- Ag2CuAl (space group P4mm): PET-MAD-S 1.6 (machine-learned potential) (remark: doubtful: it relaxed to a cell whose proportions differ from the given one's by over 8%) Voigt–Reuss–Hill shear modulus 32.70 GPa, Young's modulus (Voigt–Reuss–Hill average) 88.22 GPa, stiffness matrix element C11 140.7 GPa, stiffness matrix element C12 70.34 GPa, stiffness matrix element C13 91.70 GPa, stiffness matrix element C33 98.03 GPa
- LuPtP (space group #187), constrained to the YPtP lattice: r²SCAN average nearest-neighbor distance 2.603 angstrom, avg. NN distance at the Lu site (12 neighbors) 3.073 angstrom